Formula & Symmetry & Case & Method & Remark & Result & experiment \\
\hline
Bi2Ge3O9 & P63/m & Si substituting for Bi, 1 in 4 & r²SCAN+D3(BJ) & doubtful & length of lattice vector c 9.732 angstrom & - \\
tetragonal Cu9Al2Ge & P4/mmm, #123 & neutral O in an interstitial position (O(i)), supercell size: 48 atoms & OFR2 & - & average DOS within approximately ±0.4 eV of the Fermi level 0.292 states/eV per atom & - \\
fcc Fe & Fm-3m & Pt substituting for Fe, 1 in 27 & HISS & - & average DOS within approximately ±0.4 eV of the Fermi level 0.485 states/eV per atom; spin polarisation of the electronic states near the Fermi level -49.26 %; net spin magnetization integrated over the cell 80.69 μ_B; max. atomic spin moment m_s 3.244 μ_B & - \\
(010)-oriented orthorhombic Ag2NiGaF8 surface & Cmmm, #65 & 7.4-Å-thick slab & PBEsol+DMFT & - & largest screened d-shell local moment in the paramagnetic phase 1.900 μ_B; largest instantaneous d-electron local moment 1.926 μ_B & - \\
AgH3NBr & P21/m & (010) surface, 8.9 Å film & HISS & - & electron affinity 2.13 eV & - \\
orthorhombic NaCN4H3O & Pmma, #51 & - & HSE06+D3 & - & m_e* 2.02 m_e & - \\
(010)-oriented monoclinic MgCu2SiSSe3 surface & Cm, #8 & 7.9-Å-thick slab & HSE06 & - & E_vac − E_VBM 6.30 eV & - \\
tetragonal YZn2Ga2 & I4/mmm, #139 & La replacing Y (La(Y)), dopant: La, 11.1% & optB88-vdW & doubtful: differences from other cells or methods may come from unequal k-meshes, smearings or other settings & average DOS within approximately ±0.4 eV of the Fermi level 0.279 states/eV per atom & - \\
trigonal Sr6RhPt & P-31c, #163 & neutral Rh vacancy (V(Rh)), supercell size: 32 atoms & TM & - & average DOS within approximately ±0.4 eV of the Fermi level 0.712 states/eV per atom & - \\
rhombohedral Mg2SeTe & R-3m, #166 & - & mBEEF & - & calculated largest spacing between adjacent energy levels near the Fermi level 1.040 eV; calculated HOMO-LUMO gap 1.040 eV & - \\
(010)-oriented monoclinic Li2TaO3 surface & C2/m, #12 & 13.2-Å-thick slab & LDA & - & electron affinity 3.23 eV & - \\
monoclinic Pb2SeTe & Pm, #6 & As replacing Te (As(Te)) (site 2 of 3), sublattice concentration 1/6 & r²SCAN+rVV10 & doubtful & substitutional energy 1.14 eV & - \\
AgCu & P4/nmm & (100) surface, 8.5 Å film & HSE06 & - & vacuum work function 4.17 eV & - \\
monoclinic Ca3Mg7Ag4 & C2/m, #12 & Zn replacing Mg (Zn(Mg)) (site 4 of 4), sublattice concentration 1/21 & HISS & - & average DOS within approximately ±0.4 eV of the Fermi level 0.436 states/eV per atom & - \\
monoclinic Zn2Si2P3Sb & C2, #5 & - & optPBE-vdW & - & formation enthalpy -0.20 eV atom⁻¹ & - \\
monoclinic Ag3InGa2Se6 & C2/m, #12 & - & PET-OMAD-S (machine-learned potential) & - & isotropic aggregate V_S 1.770 km/s; Debye temperature from elastic constants 217.3 K & - \\
(101)-oriented tetragonal Co4PdAl5 surface & P4/mmm, #123 & 5.5-Å-thick slab & LDA+SOC & - & magnetic moment per atom 0.27 μ_B/atom & - \\
Sc2MnAgC & P4/mmm & - & MS0 & not the ground state & average DOS within approximately ±0.4 eV of the Fermi level 0.497 states/eV per atom; spin polarisation of the electronic states near the Fermi level -3.90 %; max. atomic spin moment m_s 3.435 μ_B & - \\
monoclinic AgNCO & P2_1/m, #11 & Pd replacing Ag (Pd(Ag)), sublattice concentration 1/8 & rVV10 & - & lattice parameter a 3.288 angstrom; lattice parameter b 6.315 angstrom; average bond length at the dopant site (2 nearest neighbors) 2.063 angstrom; lattice volume change on a per-atom basis -1.330 % & - \\
cubic Mn2CoAl & F-43m, #216 & Ga replacing Co (Ga(Co)), sublattice concentration 1/8 & HSE06 & doubtful: the moment doesn't fit the electron count, so bands are partly filled on this k-mesh & calculated HOMO-LUMO gap 0.000 eV; net spin magnetization integrated over the cell 68.75 μ_B; max. atomic spin moment m_s 3.929 μ_B & - \\
monoclinic Sr3Pt7Zn2 & C2/m, #12 & Ga replacing Zn (Ga(Zn)), sublattice concentration 1/6 & r2SCAN & - & average DOS within approximately ±0.4 eV of the Fermi level 0.425 states/eV per atom & - \\
(010)-oriented orthorhombic La2AlSi surface & Amm2, #38 & 9.0-Å-thick slab & HISS+SOC & - & average DOS within approximately ±0.2 eV of the Fermi level 0.724 states/eV per atom & - \\
trigonal Ta2W3Mo4 & P-3m1, #164 & - & PBEsol & - & frequency of the lowest Γ-point optical mode (negative values denote imaginary frequencies) 118.0 cm^-1 & - \\
tetragonal Ir8Al & I4/mmm, #139 & - & PBEsol & - & calculated band gap E_g 0.00 eV & - \\
tetragonal Ni2HfGe2 & P4/nmm, #129 & - & SevenNet-0 (machine-learned potential) & without LO-TO splitting & highest-frequency Γ mode without LO–TO splitting 338 cm^-1 & - \\
(100)-oriented tetragonal Co3Si surface & I4/mmm, #139 & 5.3-Å-thick slab & HSE06 & - & calculated band gap E_g 0.00 eV & bulk Co3Si (phase not stated): band gap 0 eV (metallic, no gap) \\
TiTaAl4 & Cmcm & neutral N interstitial, 36-atom cell, from the pure elements & LDA & doubtful: it includes the strain energy of another functional's geometry & E_form -1.92 eV & - \\
hexagonal TaSe2 (tantalum diselenide) & P-6m2, #187 & 2D form, layer count 4 & GAM & - & average DOS within approximately ±0.2 eV of the Fermi level 0.780 states/eV per atom & - \\
monoclinic Mg4CdZnS6 & P2/m, #10 & Ag replacing Cd (Ag(Cd)), sublattice concentration 1/4 & r2SCAN & - & lattice parameter a 6.396 angstrom; lattice parameter b 3.703 angstrom; length of lattice vector c 9.036 angstrom; average bond length at the dopant site (6 nearest neighbors) 2.651 angstrom; lattice volume change on a per-atom basis -0.255 % & - \\
(100)-oriented orthorhombic Cs3VO2S2 surface & Imm2, #44 & 16.3-Å-thick slab & r2SCAN & - & electron affinity 1.59 eV & - \\
TiRu4Si3 & Pmmm & - & r2SCAN & - & G_VRH 116.5 GPa; isotropic Young's modulus in the Voigt–Reuss–Hill (VRH) scheme 305.3 GPa; VRH Poisson's ratio 0.310; longitudinal sound speed in the polycrystalline material 6.987 km/s; isotropic aggregate V_S 3.668 km/s; Debye temperature from elastic constants 521.4 K & - \\
PdSbF6 & Fm-3m & (001) surface, 12.5 Å film & PBEsol & - & E_surf 0.15 J m⁻² & - \\